Simulation summary

| Crystal | Case | Functional | Remark | Result |
|---|---|---|---|---|
| an isolated pair of neutral H and C atoms | lowest electronic state found, relative to the separate atoms | scalar-relativistic LDA | not checked against measurements | interaction energy (0.25 Å apart) 128.2 eV; interaction energy (0.3 Å apart) 89.16 eV; interaction energy (0.35 Å apart) 62.75 eV; interaction energy (0.4 Å apart) 44.24 eV; interaction energy (0.45 Å apart) 31.01 eV; interaction energy (0.5 Å apart) 21.42 eV |
| He–He pair (neutral atoms, isolated) | lowest electronic state found, relative to the separate atoms | scalar-relativistic CCSD(T) | the same calculation in r2SCAN missed its lab check on noble gases' repulsion below 80 eV | interaction energy (1.3 Å apart) 1.155 eV; interaction energy (1.4 Å apart) 0.755 eV; interaction energy (1.5 Å apart) 0.491 eV; interaction energy (1.6 Å apart) 0.316 eV; interaction energy (1.8 Å apart) 0.128 eV; interaction energy (2 Å apart) 0.049 eV |